DFT (r2SCAN) predicts that Lu(SeO3)F (space group P21/c, #14) has an elastic stiffness C44 of 46.5 GPa, an elastic stiffness C55 of 37.7 GPa, an elastic stiffness C66 of 47.1 GPa, an elastic stiffness C15 of -10.4 GPa, an elastic stiffness C25 of -14.4 GPa and an elastic stiffness C35 of -11.1 GPa.

r2SCAN+U predicts that MgNiRhO4 (space group Imma, #74) has an elastic stiffness C11 of 249 GPa, an elastic stiffness C12 of 107 GPa, an elastic stiffness C13 of 139 GPa, an elastic stiffness C22 of 274 GPa, an elastic stiffness C23 of 145 GPa and an elastic stiffness C33 of 221 GPa.

DFT (r2SCAN) predicts that Pd3Au4Bi (space group I4/mmm, #139) has an elastic stiffness C11 of 159 GPa, an elastic stiffness C12 of 124 GPa, an elastic stiffness C13 of 130 GPa, an elastic stiffness C33 of 153 GPa, an elastic stiffness C44 of 29.2 GPa and an elastic stiffness C66 of 22.7 GPa.

DFT (r2SCAN) predicts that ZnMo2O7 (space group P21, #4) has an elastic stiffness C11 of 40.4 GPa, an elastic stiffness C12 of 4.3 GPa, an elastic stiffness C13 of -0.7 GPa, an elastic stiffness C22 of 20.9 GPa, an elastic stiffness C23 of 7.3 GPa and an elastic stiffness C33 of 70.7 GPa.

r2SCAN+rVV10 predicts that WMo3Se2S6 (space group P-6m2, #187) has an elastic stiffness C11 of 226 GPa, an elastic stiffness C12 of 55.7 GPa, an elastic stiffness C13 of 10.6 GPa, an elastic stiffness C33 of 49.1 GPa and an elastic stiffness C44 of 15.6 GPa.

DFT (r2SCAN) gives Ti6C3O2 (space group C2/m, #12) an elastic stiffness C11 of 404 GPa, an elastic stiffness C12 of 124 GPa, an elastic stiffness C13 of 126 GPa, an elastic stiffness C22 of 409 GPa, an elastic stiffness C23 of 120 GPa and an elastic stiffness C33 of 363 GPa.

DFT (r2SCAN) predicts that YZrMn4Ge4 (space group P4/mmm) has an elastic stiffness C11 of 145 GPa, an elastic stiffness C12 of 66.2 GPa, an elastic stiffness C13 of 59.8 GPa, an elastic stiffness C33 of 172 GPa, an elastic stiffness C44 of 46.9 GPa and an elastic stiffness C66 of 61.0 GPa.

DFT (r2SCAN) gives Sc2InAl2 (space group Cmmm) an elastic stiffness C11 of 155 GPa, an elastic stiffness C12 of 54.0 GPa, an elastic stiffness C13 of 53.0 GPa, an elastic stiffness C22 of 144 GPa, an elastic stiffness C23 of 50.6 GPa and an elastic stiffness C33 of 126 GPa.

DFT (r2SCAN) predicts that Ba5Ag4Zn (space group P4/mmm, #123) has an elastic stiffness C11 of 41.0 GPa, an elastic stiffness C12 of 17.0 GPa, an elastic stiffness C13 of 17.2 GPa, an elastic stiffness C33 of 41.0 GPa, an elastic stiffness C44 of 12.2 GPa and an elastic stiffness C66 of 13.5 GPa.

r2SCAN+U gives nickel gallate (NiGa2O4) (space group Imma, #74) an elastic stiffness C11 of 323 GPa, an elastic stiffness C12 of 111 GPa, an elastic stiffness C13 of 140 GPa, an elastic stiffness C22 of 343 GPa, an elastic stiffness C23 of 178 GPa and an elastic stiffness C33 of 230 GPa.

r2SCAN+U gives ZnMnF4 (space group Pnc2) an elastic stiffness C44 of 42.9 GPa, an elastic stiffness C55 of 23.3 GPa and an elastic stiffness C66 of 38.8 GPa.

DFT (r2SCAN) predicts that TaNb5Ru4 (space group C2/m) has an elastic stiffness C46 of 5.1 GPa.